compound & case & functional & remark & result \\
\hline
a-SiO$_{2}$ (4.1 OH/nm²) & C atom (in CH3O3S; bonded to 3 H and S) of the adsorbed product of the step OH* + MeSO3H → O3SMe* + H2O, 0.69 nm⁻² coverage & r2SCAN on r2SCAN+rVV10 geometries & one small patch, and a learned potential made the glass; the surface is metastable, as it has a lower form; the product may have lower forms & Bader charge of C (ground state) -0.20 e; Bader charge of C (with the core hole, counting its charge) -1.21 e; adsorbate's gain of Bader electrons with the core hole (which overstates the charge transfer) 0.08 \\
bare Ru(0001) & C atom (in C4H10NSi; bonded to 2 H, N and C; one of 2 alike) of reacted SiH3(NEt2) (split into C4H10NSi (on Ru) and 3 × H (on Ru)), coverage 0.99 per nm² & r2SCAN on r2SCAN+rVV10 geometries & other products may be lower & Bader charge of C (ground state) 0.31 e; Bader charge of C (with the core hole, counting its charge) -0.75 e; adsorbate's gain of Bader electrons with the core hole (which overstates the charge transfer) 0.63; range of the initial-state C 1s shifts over the like atoms (highest less lowest) 0.12 eV \\